DFT results

- GePTe₃ (space group No. 11): r2SCAN+rVV10 mean bond length at the P site for 6-fold coordination 2.817 angstrom
- Tl₂Cu₂GeTe₄(110) surface (space group No. 42), d_slab = 12.4 Å: PBEsol E_vac − E_VBM 4.86 eV
- ordered Hg₀.₅Zn₀.₅S, slab cut parallel to the (110) plane, thickness t ≈ 8 Å (ordered-cell indices): PBEsol a-axis lattice constant 6.830 angstrom, b-axis lattice constant 6.830 angstrom, average distance from each atom to its closest neighbor 2.323 angstrom, vertical distance between the top and bottom atoms 6.578 angstrom
- La₅Ga₂(100) surface (space group No. 15), d_slab = 8.0 Å: PBEsol electron work function 2.64 eV
- Ni(111) surface (space group No. 225), d_slab = 18.0 Å: PBEsol (remark: doubtful) net spin moment 0.63 μB per atom
- In₂Al₄PSb₅ (space group No. 1), In_Sb× (site 3 of 5), 24-atom simulation cell, with respect to the elemental phases: r²SCAN (remark: doubtful) energy of formation 2.13 eV
- V2MoAl (space group P42/mmc): r²SCAN a-axis lattice constant 4.792 angstrom, unit-cell edge length c 4.944 angstrom
- Sc₃InCr₂O₁₂ (space group No. 38): LDA+U theoretical VBM–CBM gap 2.08 eV
- Y6SbTe3S2 (space group C2/m), (010) surface, 18.5 Å film: r2SCAN+rVV10 γ_surf 1.14 J/m^2
- SnGeSe₃ (space group No. 14), two-dimensional crystal, 2 layers thick: HSE06 EA 3.89 eV
- Y2Pt3Al (space group P63/mmc), Ge substituting for Al, 16.7% Ge: PBEsol mean density of states in a window of roughly ±0.4 eV centred on EF 0.478 states/eV per atom
- UAl₃(111) surface (space group No. 221), d_slab = 4.9 Å: LDA (remark: not the ground state) electron work function 3.85 eV
- KClF₂(112̄0) surface (space group No. 166), d_slab = 6.5 Å: PBEsol EA 3.06 eV
- La₆RuIr₂Rh (space group No. 146), V_Ir× (next to 6 La and 1 Rh), 30-atom simulation cell, with respect to the elemental phases: r²SCAN energy of formation 1.38 eV
- YTlSSe (space group P63mc), (11-20) surface, 4.0 Å film: HISS theoretical VBM–CBM gap 3.68 eV
- beta-UCdO₄(010) surface, d_slab = 10.6 Å: HSEsol EA 4.01 eV
- Ga7PAs5Sb (space group Cm), neutral As vacancy (site 2 of 5), 42-atom cell, from the pure elements: PET-MAD-S 1.6 (machine-learned potential) energy of formation 3.78 eV
- Be₂CdSe₃ (space group No. 9): PBEsol atomic volume 20.1 Å^3/atom
- Au₆In₂Sn(100) surface (space group No. 12), d_slab = 8.7 Å: BEEF-vdW electron work function 4.61 eV
- ordered La₃MnIn₀.₅Ga₀.₅S₇ (space group No. 143): MACE-MPA-0 (machine-learned potential) (remark: not the ground state) atomic volume 23.7 Å^3/atom
- Nb₃WMn₈ (space group No. 156), V_Mn× (site 3 of 4), calculated in a cell of 36 atoms: r²SCAN mean density of states in a window of roughly ±0.4 eV centred on EF 1.286 states/eV per atom
- BaAgSeF (space group No. 129): TASK theoretical largest energy gap near the Fermi level 2.481 eV, theoretical energy separation between the highest filled and lowest empty states 2.481 eV
- TiCo2Ni (space group P4/mmm), neutral Co vacancy, 32-atom cell: r²SCAN (remark: doubtful) mean outward NN displacement Δr around the defect -0.013 angstrom, largest displacement of a host atom 0.062 angstrom
- Zr₂In (space group No. 12): SOGGA (remark: doubtful: it includes the strain energy of another functional's geometry) formation energy from the elements -0.27 eV per atom
- FeRhNi₆ (space group No. 123), Ru_Fe, substitution level 1/4: PBEsol a-axis lattice constant 5.011 angstrom, unit-cell edge length c 3.524 angstrom, mean distance between the dopant and its 12 nearest neighbours 2.508 angstrom, volume change per atom 0.557 %
- ordered Zr₀.₅Ti₀.₅As (space group No. 160), V_Ti×, calculated in a cell of 28 atoms: r²SCAN mean outward NN displacement Δr around the defect 0.003 angstrom, largest displacement of a host atom 0.143 angstrom
- B2 TiRu, In_Ti, substitution level 1/16: GAM mean density of states in a window of roughly ±0.4 eV centred on EF 0.287 states/eV per atom
- rutile-type IrO₂, Pb_Ir, substitution level 1/8: LDA mean density of states in a window of roughly ±0.4 eV centred on EF 0.466 states/eV per atom
- Nb₂IrPdSi₂(010) surface (space group No. 26), d_slab = 22.0 Å: LDA mean density of states in a window of roughly ±0.2 eV centred on EF 0.682 states/eV per atom
- ScRhPtIn, slab cut parallel to the (100) plane, thickness t ≈ 11 Å: BEEF-vdW mean density of states in a window of roughly ±0.2 eV centred on EF 0.431 states/eV per atom
- InGaSSe (space group P3m1), sheet, 1 layer: r2SCAN+D3(BJ)-ATM (remark: doubtful) EA 4.35 eV
- TiCoGe(100) surface (space group No. 62), d_slab = 9.2 Å: LDA mean density of states in a window of roughly ±0.2 eV centred on EF 0.627 states/eV per atom